DFT results

Formula & Space group & Case & Method & Formation energy of a neutral O vacancy including the random phase approximation correction [eV] \\
\hline
monoclinic Ca$_{2}$WTeO$_{8}$ & P2, #3 & neutral oxygen vacancy (V$_\text{O}$) & r²SCAN with the RPA's correction & 2.32 \\